* In<sub>2</sub>O<sub>3</sub> in the amorphous state, O atom (bonded to 4 In; 3.34 Å from the defect) at interstitial H (charge -1; as a hydroxyl; nearest metals In at 2.4 Å, In at 2.5 Å, In at 2.7 Å, In at 2.9 Å and In at 2.9 Å): r²SCAN (remark: such values missed their lab check; a learned potential made the glass; it may ionize in a larger cell; metals trap two of the electrons, and in HSE06 such forms are almost never as stable as charge +1; includes a lasting rearrangement of the glass) quadrupole coupling C_Q of ¹⁷O 1.88 MHz, field-gradient asymmetry η 0.30